Formula	Case	Functional	Remark	Molecular E_ads, negative for exothermic adsorption [eV]
amorphous SiO2 with 4.1 OH per 100 Å² of surface	tetrakis(ethylmethylamido)hafnium adsorbed on a full inhibitor layer of (dimethylamino)trimethylsilane (bound by SiMe3(NMe2) + H* → SiC3H9* + C2H7N; 2.8 per nm²), supercell area of 1.45 nm²	ωB97M-V//r²SCAN+rVV10	not checked against measurements; one patch of a glass that a learned potential made; the slab has a lower form	-0.90